First-principles data

Electrons in C-type yttrium oxide was studied in HSE06+SOC, where its Seebeck coefficient at 300 K and a carrier concentration of 1e+18 cm⁻³ equals -411 μV K⁻¹, its Seebeck coefficient at 300 K and a carrier concentration of 1e+19 cm⁻³ equals -220 μV K⁻¹ and its Seebeck coefficient at 300 K and a carrier concentration of 1e+20 cm⁻³ equals -72 μV K⁻¹.

Holes in AgZnInF$_{6}$ in P$\bar{3}$1c was studied in HSE06+SOC (remark: The holes are so heavy that they may hop rather than move in bands, which the calculation assumes), where its Seebeck coefficient at 300 K and a carrier concentration of 1e+18 cm⁻³ equals 792 μV K⁻¹, its Seebeck coefficient at 300 K and a carrier concentration of 1e+19 cm⁻³ equals 594 μV K⁻¹, its Seebeck coefficient at 300 K and a carrier concentration of 1e+20 cm⁻³ equals 395 μV K⁻¹ and its Seebeck coefficient at 300 K and a carrier concentration of 1e+21 cm⁻³ equals 196 μV K⁻¹.

Within r2SCAN+SOC, electrons in Ba2LaSnS5 in Cmc21 (remark: The undoped crystal's own electrons and holes change the coefficient by 10 μV/K or more up to 10²¹ per cm³ at 300 K, up to 10²¹ at 600 K and up to 10²¹ at 900 K, and the second set's often at heavier doping and lower temperature too. Those values, of which some even have their sign reversed, hang on the overlap, and on giving electrons and holes the same relaxation time. r2SCAN can close a real gap. HSE06 gives these bands no gap) is found to have a Seebeck coefficient at 300 K and a carrier concentration of 1e+18 cm⁻³ of 2 μV K⁻¹, a Seebeck coefficient at 300 K and a carrier concentration of 1e+19 cm⁻³ of 2 μV K⁻¹, a Seebeck coefficient at 300 K and a carrier concentration of 1e+20 cm⁻³ of 3 μV K⁻¹ and a Seebeck coefficient at 300 K and a carrier concentration of 1e+21 cm⁻³ of 6 μV K⁻¹.

Within HSE06, holes in TlDyTe2 in R-3m is found to have a Seebeck coefficient at 300 K and a carrier concentration of 1e+18 cm⁻³ of 289 μV K⁻¹, a Seebeck coefficient at 300 K and a carrier concentration of 1e+19 cm⁻³ of 118 μV K⁻¹ and a Seebeck coefficient at 300 K and a carrier concentration of 1e+20 cm⁻³ of 33 μV K⁻¹.

Electrons in ordered Ba$_{0.5}$Sr$_{1.5}$Sn in Pmc2$_{1}$ was studied in r2SCAN+SOC (remark: The undoped crystal's own electrons and holes change the coefficient by 10 μV/K or more up to 10¹⁸ per cm³ at 600 K and up to 10¹⁹ at 900 K, and the second set's often at heavier doping and lower temperature too. Those values hang on the gap, and on giving electrons and holes the same relaxation time. r2SCAN usually makes a gap too narrow. HSE06 gives these bands a gap of 0.55 eV), where its Seebeck coefficient at 300 K and a carrier concentration of 1e+18 cm⁻³ equals -328 μV K⁻¹, its Seebeck coefficient at 300 K and a carrier concentration of 1e+19 cm⁻³ equals -150 μV K⁻¹, its Seebeck coefficient at 300 K and a carrier concentration of 1e+20 cm⁻³ equals -51 μV K⁻¹ and its Seebeck coefficient at 300 K and a carrier concentration of 1e+21 cm⁻³ equals -37 μV K⁻¹.

Within HSE06+SOC, electrons in bismuth tungstate in Aea2 is found to have a Seebeck coefficient at 300 K and a carrier concentration of 1e+18 cm⁻³ of -545 μV K⁻¹, a Seebeck coefficient at 300 K and a carrier concentration of 1e+19 cm⁻³ of -348 μV K⁻¹, a Seebeck coefficient at 300 K and a carrier concentration of 1e+20 cm⁻³ of -162 μV K⁻¹ and a Seebeck coefficient at 300 K and a carrier concentration of 1e+21 cm⁻³ of -34 μV K⁻¹.

Holes in CuCd$_{2}$GaSe$_{4}$ in I$\bar{4}$2m was studied in r2SCAN+SOC (remark: The undoped crystal's own electrons and holes change the coefficient by 10 μV/K or more up to 10¹⁸ per cm³ at 600 K and up to 10¹⁹ at 900 K, and the second set's often at heavier doping and lower temperature too. Those values, of which some even have their sign reversed, hang on the gap, and on giving electrons and holes the same relaxation time. r2SCAN usually makes a gap too narrow. HSE06 gives these bands a gap of 1.29 eV), where its Seebeck coefficient at 300 K and a carrier concentration of 1e+18 cm⁻³ equals 549 μV K⁻¹, its Seebeck coefficient at 300 K and a carrier concentration of 1e+19 cm⁻³ equals 355 μV K⁻¹, its Seebeck coefficient at 300 K and a carrier concentration of 1e+20 cm⁻³ equals 186 μV K⁻¹ and its Seebeck coefficient at 300 K and a carrier concentration of 1e+21 cm⁻³ equals 78 μV K⁻¹.

Electrons in Pt$_{5}$InAs in P4/mmm was studied in r2SCAN+SOC (remark: The undoped crystal's own electrons and holes change the coefficient by 10 μV/K or more up to 10²¹ per cm³ at 300 K, up to 10²¹ at 600 K and up to 10²¹ at 900 K, and the second set's often at heavier doping and lower temperature too. Those values hang on the overlap, and on giving electrons and holes the same relaxation time. r2SCAN can close a real gap. HSE06 gives these bands no gap), where its Seebeck coefficient at 300 K and a carrier concentration of 1e+18 cm⁻³ equals -3 μV K⁻¹, its Seebeck coefficient at 300 K and a carrier concentration of 1e+19 cm⁻³ equals -3 μV K⁻¹, its Seebeck coefficient at 300 K and a carrier concentration of 1e+20 cm⁻³ equals -3 μV K⁻¹ and its Seebeck coefficient at 300 K and a carrier concentration of 1e+21 cm⁻³ equals -8 μV K⁻¹.